{"compound": "α-cristobalite SiO2(101) with 4.9 single silanols per nm²", "system": "etch step (*O)2SnF2 + HF(g) + H2O(g) → (*O)SnF3···*OH + H2O(g) (HF adding across the Sn-O back bond, with H2O as the proton's relay; once the site has reacted with 1 HF; Sn in place of the reacting Si atom; the site also has a dative bond to *OH), 1.63 nm² cell", "method": "HSE06-D3(BJ)//r2SCAN+rVV10", "calculated HOMO–LUMO gap of the thin slab before the step, including surface states [eV]": 6.07, "vacuum-referenced highest occupied eigenvalue of the slab prior to the step [eV]": -9.27, "lowest unoccupied level of the slab relative to the vacuum level before reaction [eV]": -3.20, "calculated HOMO–LUMO gap of the thin slab after the step (including surface states, any gaseous product removed) [eV]": 6.66, "highest occupied energy level of the slab relative to vacuum after the reaction step and removal of any gaseous product [eV]": -9.37, "bottom of the slab's unoccupied states relative to vacuum at the end of the step, with any evolved gas removed [eV]": -2.71}
{"compound": "Si(110) with a single hydrogen atom chemisorbed on each first-layer silicon atom", "system": "etch step (*Si)(*SiH)SiF2 + HF(g) + NH3(g) → (*Si)SiF3 + *SiH2 + NH3(g) (HF breaking the Si-Si chain bond, with NH3 as the proton's relay; once the site has reacted with 1 HF), 1.25 nm² slab model", "method": "r2SCAN+rVV10", "remark": "its k-points omit Γ, so the gap may be too wide", "calculated HOMO–LUMO gap of the thin slab before the step, including surface states [eV]": 2.05, "calculated HOMO–LUMO gap of the thin slab after the step (including surface states, any gaseous product removed) [eV]": 2.06}